Simulation summary

| Compound | Symmetry | System | Theory | Remark | Energy of formation [eV] |
|---|---|---|---|---|---|
| barium strontium titanium oxide (BaSrTi2O6) | I4mm, tetragonal | neutral O monovacancy, 4b site (0, 0.5, 0.01), under O-rich conditions | DFT-r2SCAN | - | 5.21 |
| Zr3GeO | Cmcm, orthorhombic | neutral O monovacancy, O-rich | DFT-r2SCAN | - | 5.56 |
| MgZnSi2As4 | I-4 | neutral Mg vacancy, Mg-rich | DFT-r2SCAN | - | 3.49 |
| pyrite-type ZnS2 | - | neutral Zn monovacancy, Zn-rich | DFT-r2SCAN | - | 2.38 |
| scandium telluride (Sc7Te) | Cmcm, orthorhombic | neutral Sc monovacancy, at (0, 0.48, 0.11), Wyckoff 8f, μ_Sc at the Sc-rich limit | DFT-r2SCAN | ends as Te on Sc's site beside a vacancy of Te | 1.48 |
| brannerite-type ZnV2O6 | - | neutral O monovacancy, 4i site at (0.35, 0, 0.89), O-rich conditions | DFT-r2SCAN | - | 3.09 |
| Sr3Ga3Ge2SbO14 | P321, trigonal | neutral Ga monovacancy, Ga-rich | DFT-r2SCAN | - | 9.79 |
| ecandrewsite (ZnTiO3) | - | neutral O monovacancy, O-rich | DFT-r2SCAN | - | 5.42 |
| Ti4O5 | I4/m | neutral O vacancy, site 8h at 0.19 0.59 0, O-rich | r²SCAN+U | - | 6.24 |
| Ca3Zn3Te2O12 | Ia-3d | neutral Te vacancy, Te-rich | DFT-r2SCAN | - | 12.16 |
| platinum selenide (PtSe2) | R-3m, rhombohedral | neutral Pt monovacancy, Pt-rich | r²SCAN+rVV10 | - | 3.41 |
| lead zirconium titanium oxide (Pb4ZrTi3O12) | I4mm, tetragonal | neutral Ti monovacancy, under Ti-rich growth conditions, 2a site at x = 0, y = 0, z = 0.77 | DFT-r2SCAN | - | 12.56 |